{"formula": "La2Co5AlB2", "sg": "P4/mbm", "xc": "DFT (r2SCAN)", "net magnetic moment μ [μB/atom]": 0.07}
{"formula": "Co2La3O12SrTi2", "sg": "C222", "xc": "r2SCAN+U", "net magnetic moment μ [μB/atom]": 0.00}
{"formula": "F6MoNaPb", "sg": "P-31c", "xc": "r2SCAN+U", "net magnetic moment μ [μB/atom]": 0.33}
{"formula": "Cs2F6PdZn", "sg": "Fm-3m", "xc": "DFT (r2SCAN)", "net magnetic moment μ [μB/atom]": 0.00}
{"formula": "Br8CdCsMn2", "sg": "P-3", "xc": "r2SCAN+U+rVV10", "net magnetic moment μ [μB/atom]": 0.75}
{"formula": "Rb3Cu2Cl7", "sg": "Ccce", "xc": "r2SCAN+U+rVV10", "net magnetic moment μ [μB/atom]": 0.00}
{"formula": "MnH2CPO6", "sg": "C2/m", "xc": "r2SCAN+U", "net magnetic moment μ [μB/atom]": 0.00}
{"formula": "As2C2MnTi3", "sg": "P3m1", "xc": "DFT (r2SCAN)", "net magnetic moment μ [μB/atom]": 0.25}